DFT results

compound & symmetry & system & functional & remark & substitution energy E_sub [eV] \\
\hline
CdPPd5 & P4/mmm & selenium dopant on a phosphorus site, 1 in 4 & r²SCAN & - & 1.23 \\
luzonite (AsCu3S4) & - & palladium dopant on a copper site (site 1 of 2), 1 in 15 & GGA-PBEsol & - & 0.46 \\
Bi4As2Se3 & P-3m1 & Sn substituting for As, 1 in 8 & HSE06+D3(BJ) & doubtful: it includes the strain energy of another functional's geometry & 1.27 \\
HgNaO4P & Cmcm & arsenic dopant on an oxygen site (site 2 of 2), 1 in 16 & GAM & doubtful: it includes the strain energy of another functional's geometry & 4.29 \\
Bi3InS6 & Cmc21 & Se substituting for S (site 1 of 4), 1 in 24 & N12 & doubtful: it includes the strain energy of another functional's geometry & 0.04 \\
AuC2Nb4Si & P-6m2 & phosphorus dopant on a carbon site, 1 in 8 & PET-OMAD-S (machine-learned potential) & - & 0.94 \\
CrGe2Ti2 & P4/mbm & tungsten dopant on a titanium site, 1 in 12 & r2SCAN+SOC & doubtful: it includes the strain energy of another functional's geometry & 2.00 \\
BaKO6Ta2 & I4/mmm & carbon dopant on an oxygen site, 1 in 18 & GGA-PBEsol & - & 6.51 \\
A15 PtV3 & Pm-3n & molybdenum dopant on a vanadium site, 1 in 24 & MACE-MPA-0 (machine-learned potential) & - & 0.33 \\
La2Pd4Sb3Sc & C222 & potassium dopant on a lanthanum site, 1 in 6 & PET-MAD-S 1.6 (machine-learned potential) & - & 2.06 \\
BaO4Sc2 & I4_1/amd & lead dopant on a scandium site, 1 in 8 & LDA & doubtful: it includes the strain energy of another functional's geometry & 6.93 \\
BaZn5 & Cmcm & cadmium dopant on a zinc site (site 2 of 3), 1 in 20 & optB88-vdW & doubtful: it includes the strain energy of another functional's geometry & 0.19 \\
Mo2S8TaZr & P-6m2 & selenium dopant on a sulfur site (site 1 of 4), 1 in 32 & HSE06+D3(BJ) & doubtful: it includes the strain energy of another functional's geometry & 0.57 \\
Pb2SeSn2Te3 & P1 & chlorine dopant on a selenium site, 1 in 4 & optB88-vdW & doubtful: it includes the strain energy of another functional's geometry & -0.43 \\
CrMn4Se8 & R-3m & germanium dopant on a manganese site (site 1 of 2), 1 in 8 & MACE-MPA-0 (machine-learned potential) & - & 0.73 \\
Cd3PbSe2Te2 & Cm & phosphorus dopant on a selenium site (4-fold site), 1 in 8 & r²SCAN & - & 1.76 \\
Ga2In3Sb5 & F222 & tin dopant on an antimony site (site 3 of 3), 1 in 15 & HSE & - & 1.11 \\
AgBiSn & F-43m & calcium dopant on a silver site, 1 in 8 & LAK & doubtful: it includes the strain energy of another functional's geometry & -1.39 \\
Cu5Zr & P6/mmm & tantalum dopant on a zirconium site, 1 in 6 & r²SCAN & - & 1.86 \\
Cu3Si2Sr & P6_3/mmc & arsenic dopant on a silicon site, 1 in 12 & LDA & doubtful: it includes the strain energy of another functional's geometry & -0.26 \\
O3SeSr & Pnma & iron dopant on a selenium site, 1 in 8 & r2SCAN+rVV10 & - & 0.65 \\
AuCoLa6Rh2 & R3 & platinum dopant on a rhodium site (next to 1 Au and 6 La), 1 in 8 & vdW-DF-C09 & doubtful: it includes the strain energy of another functional's geometry & -0.60 \\
L21 AlNbRu2 & - & molybdenum dopant on an aluminum site, 1 in 8 & rMS-RPBEl & doubtful: it includes the strain energy of another functional's geometry & 3.21 \\
C2GeNb4Sb & P-6m2 & aluminum dopant on a germanium site, 1 in 4 & r2SCAN+rVV10 & - & 0.59 \\
AlLu2O6Sc & R3 & lead dopant on a scandium site, 1 in 4 & LDA & doubtful: it includes the strain energy of another functional's geometry & 7.78 \\
LaMo2O8Rb & P4/nnc & calcium dopant on a rubidium site, 1 in 4 & GAM & - & 0.35 \\
GaInS3 & P6_1 & zinc dopant on a gallium site, 1 in 6 & HSE & doubtful: it includes the strain energy of another functional's geometry & 1.96 \\
CuPZr2 & Amm2 & silver dopant on a copper site, 1 in 7 & SCAN+rVV10 & doubtful: it includes the strain energy of another functional's geometry & 1.05 \\
Pt2Rh2Ti3 & C2/m & zinc dopant on a platinum site, 1 in 8 & r²SCAN & - & 1.13 \\
AsH2InO5 & P-1 & lead dopant on an indium site, 1 in 4 & HSE & - & 3.06 \\
Hf4Nb2Al3C3 & C2/c & Zn substituting for Al (site 2 of 2), 1 in 6 & vdW-DF-cx & doubtful: it includes the strain energy of another functional's geometry & 0.62 \\
Hf4ZrS8Te2 & P3m1 & Se substituting for S (site 2 of 8), 1 in 24 & r2SCAN+SOC & doubtful: it includes the strain energy of another functional's geometry & 0.38 \\